He–Sc pair (neutral atoms, isolated), lowest electronic state found, relative to the separated-atom limit by scalar-relativistic CCSD(T) (remark: not checked against measurements) → interaction energy ΔE_int at 2 Å 0.626 eV, interaction energy ΔE_int at 2.2 Å 0.460 eV, interaction energy ΔE_int at 2.4 Å 0.343 eV, interaction energy ΔE_int at 2.6 Å 0.250 eV, interaction energy ΔE_int at 2.8 Å 0.177 eV, interaction energy ΔE_int at 3 Å 0.121 eV
amorphous Si3N4 with 4.3 NH2 and 4.3 NH per nm², reaction [C11H19O2]* + Ru(EtCp)2 → EtCp* + [C11H19O2]Ru(EtCp) (Ru(EtCp)2 = bis(ethylcyclopentadienyl)ruthenium) at a full inhibitor layer of 2,2,6,6-tetramethyl-3,5-heptanedione (enol) (bound by Hthd + NH2* → C11H19O2* + NH3; 1.7 per nm²), less one molecule per cell,, 1.16 nm² cell by rev-vdW-DF2//r2SCAN+rVV10 (remark: not checked against measurements; from a constrained structure, not a true saddle; its edge-sharing tetrahedra may be unusually reactive; one patch of a glass that a learned potential made; the reference layer relaxed to a lower form; the slab has a lower form) → transition-state energy referenced to the reactants at infinite separation 6.31 eV